Calculated properties

At the HISS level, a sheet of HgSe (Pnma) (3 layers) shows an electron effective mass of 0.18 electron masses.
At the rev-vdW-DF2 level, ScBiSb2S6 (Cm) shows an electron effective mass of 0.53 electron masses.
According to r2SCAN+rVV10, Sn4Se3SC4N4F4 (Pm, monoclinic) has an electron effective mass of 1.65 electron masses.
According to r2SCAN, Sc2InAlN4 (P4mm, tetragonal) has an electron effective mass of 0.31 electron masses.
At the PBEsol level, Cd2ZnTe3 (C2, monoclinic) shows an electron effective mass of 0.06 electron masses.
At the PBEsol level, MgZnSe2 (Pm, monoclinic) shows an electron effective mass of 0.14 electron masses.
According to rev-vdW-DF2, Cs5CuBi2 (R-3m, rhombohedral) has an electron effective mass of 0.15 electron masses.
According to r2SCAN, Tl2Cu2SnSe4 (Fmm2, orthorhombic) has an electron effective mass of 0.27 electron masses.
At the EV93 level, CsKPb2Br6 (Amm2, orthorhombic) shows an electron effective mass of 0.75 electron masses.
According to HSE06, Mg4ZnCd3Te8 (C2, monoclinic) has an electron effective mass of 0.15 electron masses.
At the r2SCAN level, CaMg3Ti4O12 (Pm, monoclinic) (remark: doubtful) shows an electron effective mass of 1.19 electron masses.
At the optPBE-vdW level, Be3ZnTe2S2 (Cmm2, orthorhombic) shows an electron effective mass of 0.30 electron masses.
At the vdW-DF3-opt1 level, BaBi2B2O7 (R32, rhombohedral) shows an electron effective mass of 0.60 electron masses.
According to LDA, CaZrAs2O8 (C2/m, monoclinic) has an electron effective mass of 0.80 electron masses.
At the r2SCAN level, Ca2YLu3O8 (Cm, monoclinic) shows an electron effective mass of 0.75 electron masses.
At the r2SCAN+D3(BJ) level, a sheet of NbSe2IBr (P-1) (4 layers) (remark: doubtful: the result may have an error that comes from the set-up or the analysis) shows an electron effective mass of 0.86 electron masses.
At the PBEsol level, MgZn2SnSe4 (I-42m) shows an electron effective mass of 0.31 electron masses.
At the HISS level, RaAs2O6 (P-31m, trigonal) shows an electron effective mass of 0.41 electron masses.
According to HSE06, BaPtO3 (C2/m) has an electron effective mass of 0.99 electron masses.
According to GLLB-SC, HgZn2Te3 (I-4m2, tetragonal) has an electron effective mass of 0.05 electron masses.
At the WC level, HfZrTiSiO8 (I-4, tetragonal) shows an electron effective mass of 2.34 electron masses.
According to r2SCAN+D3(BJ)+SOC, a 2D form of HgTeCl (P-1, triclinic) (1L) has an electron effective mass of 0.50 electron masses.
At the r2SCAN+rVV10 level, BaFeO6I (P312, trigonal) (remark: not the ground state) shows an electron effective mass of 1.09 electron masses.
According to PBEsol, Ba2Al3GaO8 (P3, trigonal) has an electron effective mass of 0.42 electron masses.